Ba2SrBi2 (Cmc2_1) / r²SCAN / powder d_eff 26.2 pm/V / largest nonlinear optical coefficient d with fundamental and second harmonic polarised in the same direction 44.3 pm/V / Miller's delta 0.059 pm/V
CaTiSi2O7 (C2) / r²SCAN / powder d_eff 3.69 pm/V / largest nonlinear optical coefficient d with fundamental and second harmonic polarised in the same direction 5.92 pm/V / Miller's delta 0.203 pm/V
Al2TiO5 (Cmc2_1) / r²SCAN / powder d_eff 2.18 pm/V / largest nonlinear optical coefficient d with fundamental and second harmonic polarised in the same direction 3.71 pm/V / Miller's delta 0.094 pm/V
As2TeSe2 (R3m) / r²SCAN / powder d_eff 384 pm/V / largest nonlinear optical coefficient d with fundamental and second harmonic polarised in the same direction 538 pm/V / Miller's delta 0.014 pm/V
SrMg2Al2N4 (Cm) / r²SCAN / powder d_eff 4.18 pm/V / largest nonlinear optical coefficient d with fundamental and second harmonic polarised in the same direction 7.18 pm/V / Miller's delta 0.075 pm/V
RbBrO3 (R3m) / r²SCAN / powder d_eff 1.98 pm/V / largest nonlinear optical coefficient d with fundamental and second harmonic polarised in the same direction 2.56 pm/V / Miller's delta 0.380 pm/V
SrNbAsO6 (P312) / r²SCAN / powder d_eff 2.48 pm/V / largest nonlinear optical coefficient d with fundamental and second harmonic polarised in the same direction 3.59 pm/V / Miller's delta 0.114 pm/V
barytocalcite BaCa(CO3)2 / r²SCAN / powder d_eff 0.00 pm/V / largest nonlinear optical coefficient d with fundamental and second harmonic polarised in the same direction 0.00 pm/V
Mg2InSbO6 (R3) / r²SCAN / powder d_eff 2.10 pm/V / largest nonlinear optical coefficient d with fundamental and second harmonic polarised in the same direction 3.60 pm/V / Miller's delta 0.106 pm/V
Hf2Sb2S7 (Imm2) / r²SCAN / powder d_eff 21.3 pm/V / largest nonlinear optical coefficient d with fundamental and second harmonic polarised in the same direction 29.3 pm/V / Miller's delta 0.054 pm/V
zinc-blende BeTe / r²SCAN / powder d_eff 6.77 pm/V / largest nonlinear optical coefficient d with fundamental and second harmonic polarised in the same direction 9.25 pm/V / n 2.623 / Miller's delta 0.033 pm/V; vs experimental value: refractive index = 2.65 (at 589 nm)
Ga3BN4 (Cm) / r²SCAN / powder d_eff 2.35 pm/V / largest nonlinear optical coefficient d with fundamental and second harmonic polarised in the same direction 4.97 pm/V / Miller's delta 0.028 pm/V
YSnF7 (P2_1) / r²SCAN / powder d_eff 0.08 pm/V / largest nonlinear optical coefficient d with fundamental and second harmonic polarised in the same direction 0.11 pm/V / Miller's delta 0.049 pm/V
γ-Hf(H2PO4)(PO4)·2H2O / r²SCAN / powder d_eff 0.13 pm/V / largest nonlinear optical coefficient d with fundamental and second harmonic polarised in the same direction 0.27 pm/V / Miller's delta 0.043 pm/V
GaSi3C3N (Pm) / r²SCAN / powder d_eff 4.91 pm/V / largest nonlinear optical coefficient d with fundamental and second harmonic polarised in the same direction 5.75 pm/V / Miller's delta 0.034 pm/V
NaSr3Be3(BO3)3F4 (R3m) / r²SCAN / powder d_eff 0.84 pm/V / largest nonlinear optical coefficient d with fundamental and second harmonic polarised in the same direction 1.18 pm/V / Miller's delta 0.255 pm/V